C on Ge's site next to In on Ge's site in diamond-cubic Ge [Fd-3m] (at the measured lattice, charge -1, atom: C with 3 Ge at 2.05 to 2.06 Å and 1 In at 2.27 Å, part of the defect) was studied in HSE06 ΔSCF on r²SCAN geometries (remark: such values missed their lab check; one k-point can split like atoms by about 0.3 eV), where its C 1s XPS chemical shift vs. C on the Ge site (q = 0) equals -0.76 eV.
Within RPBE ΔSCF on r²SCAN+rVV10 geometries, a C atom (in C9H15Pt; bonded to H, 2 C and Pt; one of 2 alike) of the adsorbed product of the step Pt(MeCp)Me3 → C9H15Pt* + H* (Pt(MeCp)Me3 dissociates at a C-H bond of the ring's methyl) on bare Ir(111) slab (0.98 nm⁻² coverage) (remark: not checked against measurements; the product may have lower forms) is found to have a core-level C 1s binding-energy shift (relative to C bonded to H, 2 C and Pt in gaseous Pt(MeCp)Me3, C-C 1.43 Å, C-Pt 2.33 Å, after adding the adsorbate-free surface's work function) of 0.10 eV.
Within PBEsol ΔSCF on r²SCAN+rVV10 geometries, a C atom (in C2H6N; bonded to 3 H and N; one of 2 alike) of the adsorbed product of the step Hf(NMe2)4 → Hf(NMe2)3* + NMe2* on bare TiO2 anatase (101) surface (0.86 nm⁻² coverage) (remark: not checked against measurements; the product may have lower forms) is found to have a C 1s core-level shift (CLS) vs. C bonded to 3 H and N in gas-phase TDMAH, averaged over 8 such atoms of -0.40 eV.
Within r²SCAN ΔSCF on HSE06 geometries, a C atom (bonded to 4 Si at 1.81 to 1.90 Å; 2.6 Å from the defect's centre; 4.0 Å into the 4H-SiC from the interface at the Si face (0001) of 4H-SiC) at interstitial H (charge +1; 2.0 Å into the 4H-SiC from the interface at the Si face (0001) of 4H-SiC) in a stack of nitrided SiO2/4H-SiC (polar faces) (remark: atoms' shifts narrowly missed their lab check; one small model of the interface) is found to have a C 1s binding energy shift with respect to the same atom without the defect of 0.70 eV.